DFT results

Within ωB97M-V//r2SCAN+rVV10, the reaction Si-H* + SiMe3Cl → Si-Cl* + SiHMe3 (ligand's swap with surface hydrogen) on Si(100)-(2×1), with one H on each dimer atom (1.18 nm² cell) (remark: not checked against measurements) is found to have an energy of adsorption before reaction, with negative values for bound states of -0.39 eV, an E(separated products) − E(separated reactants) of 0.22 eV, an E_rxn with the gaseous product still adsorbed, relative to the separated reactants of -0.14 eV and a desorption energy of the gas-phase product of 0.36 eV.
Within ωB97M-V//r2SCAN+rVV10 with a CCSD(T) cluster correction, the reaction O-Si(nPr)Cl2* + H2O → O-Si(nPr)Cl(OH)* + HCl (co-reactant's ligand exchange; following O-H* + Si(nPr)Cl3 → O-Si(nPr)Cl2* + HCl; the grafted Si is bonded to one O of the surface) on amorphous SiO2 with 4.1 OH per nm² (1.45 nm² cell) (remark: not checked against measurements; one patch of a glass that a learned potential made) is found to have an energy of adsorption before reaction, with negative values for bound states of -0.51 eV, an E(separated products) − E(separated reactants) of -0.20 eV, an E_rxn with the gaseous product still adsorbed, relative to the separated reactants of -0.37 eV and a desorption energy of the gas-phase product of 0.18 eV.